DFT results

crystal, space group, case, functional, remark, result
Ge1 Mg2 N4 Sn1, "Pmn21, orthorhombic", V_{Sn} defect, r²SCAN with HSE06 band edges, further charges may be stable, charge-state transition level (4+/3+) referenced to the VBM 0.22 eV; charge-state transition level (4+/3+) under the CBM 2.51 eV; charge-state transition level (3+/2+) referenced to the VBM 0.66 eV; charge-state transition level (3+/2+) under the CBM 2.07 eV; charge-state transition level (2+/+) referenced to the VBM 1.51 eV; charge-state transition level (2+/+) under the CBM 1.22 eV
monoclinic ZrO2, "P21/c, monoclinic", Nb_{Zr}–Sr_{Zr} center, HSE, the host may rearrange around Nb_Zr–Sr_Zr(+2); a lower state of Nb_Zr–Sr_Zr(+2) may be missing; the host may rearrange around Nb_Zr–Sr_Zr(+1), charge-state transition level (2+/+) referenced to the VBM 0.65 eV; charge-state transition level (2+/+) under the CBM 4.56 eV
wurtzite ZnO, -, Sn_{Zn} defect, PBE0, at or just beyond a band edge in HSE06, charge-state transition level (+/0) referenced to the VBM 2.96 eV; charge-state transition level (+/0) under the CBM 0.25 eV
AgCuCdGeSe4, I-4, Nd on Cd's site, DD-RSH-CAM, 4f levels left out, charge-state transition level (+/0) referenced to the VBM 1.12 eV; charge-state transition level (+/0) under the CBM 0.00 eV
Ba3 F10 Hf1, "Cmcm, orthorhombic", Ba_{i} defect, r²SCAN with HSE06 band edges, further charges may be stable, charge-state transition level (2+/+) referenced to the VBM 6.58 eV; charge-state transition level (2+/+) under the CBM 2.37 eV; charge-state transition level (+/0) referenced to the VBM 7.51 eV; charge-state transition level (+/0) under the CBM 1.44 eV
tetragonal PdS, -, Li_{i} defect, DD-RSH-CAM, -, charge-state transition level (+/0) referenced to the VBM 0.75 eV; charge-state transition level (+/0) under the CBM 0.02 eV
enargite-type Cu3PS4, -, "vanadium substituting for Cu, crystallographic site 2a located at 0, 0.15, 0", r²SCAN with HSE06 band edges, -, charge-state transition level (2+/+) referenced to the VBM 0.39 eV; charge-state transition level (2+/+) under the CBM 1.85 eV; charge-state transition level (+/0) referenced to the VBM 1.45 eV; charge-state transition level (+/0) under the CBM 0.79 eV; charge-state transition level (0/−) referenced to the VBM 1.50 eV; charge-state transition level (0/−) under the CBM 0.74 eV
HfZr3O8, P1, Zr on Hf's site, HSE, -, charge-state transition level (2+/0) referenced to the VBM 0.68 eV; charge-state transition level (2+/0) under the CBM 4.87 eV